First-principles data

Within Boltzmann equation in r2SCAN, Sc2GeSe [I41/amd] (temperature: 300) is found to have a mean width of the phonons, as a share of their frequency, at 300 K by the Boltzmann equation in r2SCAN of 0.50 % and a share of the lattice thermal conductivity that is tunnelling between modes at 300 K by the Boltzmann equation in r2SCAN of 2.27 %.
Within r2SCAN+rVV10, Cd2SbAs2I [C2/c] is found to have an energy of formation of -0.28 eV per atom.
The (0001) facet of δ-Lu6UO12 was studied in DFT-r2SCAN, where its surface energy equals 0.94 J/m².
Y4Te7 [P-42m] was studied in r2SCAN+rVV10, where its volume equals 29.9 Å³ per atom.
Nb13In3 [Fm-3] was studied in DFT-r2SCAN, where its bulk modulus equals 165 GPa.
Within DFT-r2SCAN, Bi4As2Se3 [P-3m1] is found to have a bulk modulus of 31 GPa.
Within DFT-HSE06, Na2HfSi2O7 [P-1] is found to have a calculated least direct gap of 6.48 eV.
Pt2TlSb3 [Pm] was studied in r2SCAN, for the best-conducting or the mean polarisation, where its energy of the lowest plasmon for the best-conducting or the mean polarisation equals 15.70 eV.